magnesium mercury beryllium selenide (Mg8Hg3BeSe12) [P1] | HSEsol | average volume per atom 25.5 A^3/atom
LuNiRu intermetallic [Imma], (011)-oriented surface | r2SCAN meta-GGA (remark: on (011), next to Lu and Ni) | r2SCAN dissociative adsorption energy of H2O (adjacent fragments) -2.82 eV